Calculated properties

Crystal, Symmetry, Theory, Result
rhombohedral InLi₂NaBr₆, "R3, no. 146", r2SCAN+rVV10 shifted to the HSE06 gap, ordinary refractive index at 589 nm 1.94; real part of the refractive index for E ∥ c at 589 nm 1.93
tetragonal Ga₄LiI₅, "I4, no. 79", r2SCAN+rVV10, electron mass m* in the basal (ab) plane 0.38 mₑ; electron m* (∥ c) 0.28 mₑ
HfZrAgAu, P4mm, r2SCAN, CIELAB lightness L* 79; a* -2; b* value -5; CIELAB chroma C* 5
orthorhombic Cu₃LaCa, "Cmcm, no. 63", r2SCAN, CIELAB lightness L* 82; a* 6; b* value 14; CIELAB chroma C* 15
orthorhombic Cu₄SrSi, "Cmmm, no. 65", r2SCAN, Sr-site Vzz 5.82 ×10²¹ V/m²; Sr-site field-gradient asymmetry parameter 0.37; abs(CQ) for Sr 42.9 MHz; highest nuclear quadrupole resonance frequency of strontium 7.08 MHz; Si-site Vzz 2.39 ×10²¹ V/m²; Si-site field-gradient asymmetry parameter 0.82
trigonal Bi₂Na₂RbFr₃, "P3m1, no. 156", HSE06, calculated Eg (direct) 0.29 eV; bandgap calculated with spin–orbit coupling (SOC) 0.00 eV
rhombohedral PtZnO₃, "R-3, no. 148", r2SCAN, Zn-site Vzz 4.86 ×10²¹ V/m²; Zn-site field-gradient asymmetry parameter 0.00; abs(CQ) for Zn 14.3 MHz; highest nuclear quadrupole resonance frequency of zinc 4.30 MHz; O-site Vzz -11.9 ×10²¹ V/m²; O-site field-gradient asymmetry parameter 0.27
orthorhombic Ag₂NaBr₄, "Imma, no. 74", HSE06, calculated VBM–CBM gap 0.00 eV